* (2×1) Si(100) with Br on every dimer atom, one each, etch step (*Si)2(*SiBr)SiBr + HBr(g) → (*Si)2SiBr2 + *SiHBr (HBr breaking the Si-Si dimer bond), 1.18 nm² cell: r2SCAN+rVV10 (remark: not checked against measurements) energy of adsorption before the reaction step (negative if bound) -0.20 eV, reaction energy ΔE<sub>r</sub> from the isolated reactants to the product 0.49 eV
* InGaZnO<sub>4</sub> in the amorphous phase, O atom (bonded to 3 In and 1 Zn; 3.43 Å from the defect) at an O vacancy holding two H (charge +2; as one H on metal and a hydroxyl; the missing O was bonded to 1 In and 2 Ga; nearest metals Ga at 1.9 Å, Ga at 2.1 Å, In at 2.3 Å, Zn at 2.9 Å and Zn at 3.1 Å): r²SCAN (remark: not checked against measurements; a learned potential made the glass; includes a lasting rearrangement of the glass; without the cell's charged background, about 0.2 eV higher per unit of positive charge; with the core hole its sign may differ) initial-state chemical shift of the O 1s binding energy from its mean in the defect-free film -0.13 eV, O 1s binding energy shift without final-state effects, relative to the same atom in the absence of the defect 0.14 eV
* cyclo[C(CHCH<sub>3</sub>)CHCHCHCHCH]* → cyclo[C(CHCH<sub>2</sub>)CHCHCHCHCH]* + H* on Mo(321): harmonic transition-state theory on RPBE//rev-vdW-DF2 log10 of the forward rate constant in s⁻¹ at 200 °C 9.5, log10 of the forward rate constant in s⁻¹ at 300 °C 10.1, log10 of the forward rate constant in s⁻¹ at 400 °C 10.5, lg(k<sub>rev</sub>/s⁻¹) at 300 °C, site-normalised, unit coverages 6.8
* Al (Fm-3m), Pb on Al's site at the top of the slip by 1/6[11-2] on (111): RPBE on r2SCAN geometries (remark: not checked against measurements) E<sub>seg</sub> at the site nearest the fault plane, negative for binding -0.210 eV
* clean Co(0001) surface, reaction MoO2Cl2 → MoOCl2* + O* at a full inhibitor layer of aniline (bound by aniline → C6H6N* + ½ H2; 2.0 per nm²), less one molecule per cell,, 1.47 nm² cell, gas at 10 Pa: transition-state theory on optB88-vdW//r2SCAN+rVV10 (remark: not checked against measurements; no saddle was found; the inhibitors move aside, over an unknown barrier; the product can fall back, so it assumes a further step that takes 1 s; the products lie above the transition state; with estimated vibrations) log10(r<sub>net</sub> / s⁻¹) per site at 250 °C, competing reactions neglected -5.9, log10(r<sub>net</sub> / s⁻¹) per site at 400 °C, competing reactions neglected -4.6, log10(r<sub>net</sub> / s⁻¹) per site at 550 °C, competing reactions neglected -3.7
* CH<sub>2</sub>/Ge(100)-p(2×2), clean surface with buckled dimers, coverage 0.78 per nm², intact: ωB97M-V//r2SCAN+rVV10 (remark: the same calculation in r2SCAN+rVV10 missed its lab check; at best metastable, as a reacted form is lower in r2SCAN+rVV10) adsorbate binding energy E<sub>b</sub> (more negative = stronger binding) -4.14 eV
* gamma-Nb4N3 (I4/mmm), r2SCAN structure: PBEsol + Boltzmann transport with a constant mean free path (remark: not checked against measurements) transverse ordinary magnetoresistance Δρ/ρ<sub>0</sub> (three-axis mean, B × mean free path = 100 T·nm) 0.96 %, transverse ordinary magnetoresistance Δρ/ρ<sub>0</sub> (three-axis mean, B × mean free path = 1000 T·nm) 27 %, orbital contribution to the longitudinal magnetoresistance at Bλ = 100 T nm, averaged over x, y and z 0.32 %, orbital contribution to the longitudinal magnetoresistance at Bλ = 1000 T nm, averaged over x, y and z 6.1 %
* orthorhombic (Pca2_1) Hf<sub>0.5</sub>Zr<sub>0.5</sub>O<sub>2</sub>(001) ferroelectric capacitor with W(110) electrodes at zero bias, 8 cation planes thick, ordered alloy, bcc W strained to fit the film, abrupt single-domain model, polarization counted from cubic fluorite, with Nb in place of all the outermost cations and 1/2 O added for each outermost cation at its top interface, polarized toward the top interface, planes counted from the interface that the polarization points away from: r2SCAN+rVV10 (remark: not checked against measurements) PDOS of cation plane 7 at the Fermi level 0.017 per eV per cation, PDOS of cation plane 8 at the Fermi level 0.34 per eV per cation
* interstitial-type H defect near the boundary of non-crystalline HfO<sub>2</sub> on non-crystalline In<sub>3</sub>GaZn<sub>2</sub>O<sub>8</sub>, 6.2 Å into the amorphous HfO2 from interface 2, bonded to 1 O at charge +1, bonded to 3 Hf at charge -1: TASK (remark: one site in one model; the H stays a proton, with its electrons on the stack's own atoms; a charge may be bound only by the small cell; the same calculation in HSE06 missed its lab check) disproportionation energy U_eff for 2 D^q → D^(q+1) + D^(q−1), q = 0 -4.17 eV
* ZrF<sub>4</sub> (β polymorph), (100) surface, reaction Zr* + 4 F* + CH4(g) → Zr vacancy + ZrF3(CH3)(g) + HF(g) at a top Zr atom (originally bonded to 6 F), 1.54 nm² cell: RPBE//r2SCAN+rVV10 (remark: r2SCAN+rVV10 missed its lab check on which materials etch) ΔE<sub>rxn</sub> per atom removed (overall reaction) 2.97 eV
* MoO<sub>2</sub>Br<sub>2</sub> adsorbed on the Mo/N-terminated (001) surface of β-Mo<sub>2</sub>N: rev-vdW-DF2 shortest Mo_ads–Mo_surf distance 2.72 Å, d(Br_ads–Mo_surf), shortest 2.62 Å, d(O_ads–Mo_surf), shortest 1.98 Å, molybdenum–bromine bond length in the adsorbate 2.69 Å, maximum Mo-O bond length within the adsorbate 1.85 Å
* β-phase Si<sub>3</sub>N<sub>4</sub> (0001) surface functionalized with fluorine at 6.0 atoms/nm² and NH at 6.0 groups/nm², etch step (*N)2(*NH)SiF + CHF3(g) → (*N)2SiF2···*NH(CHF2) (CHF3 adding across the Si-N back bond (to *NH)), 1.50 nm² cell: r2SCAN+rVV10 (remark: charges from the smooth valence density) Bader charge of the reacting Si atom at the transition state 3.19 e, Bader charge of the reacting N atom at the transition state -1.71 e, Bader charge of the reacting C atom at the transition state 1.53 e, Bader charge of the reacting F atom at the transition state -0.86 e